Simulation summary

Formula  Symmetry  System  Method  Work function [eV]
Cr5B6  Cmmm, no. 65  (111) face  r²SCAN  5.0
YIrAl  Pnma, no. 62  (101) face  r²SCAN  3.2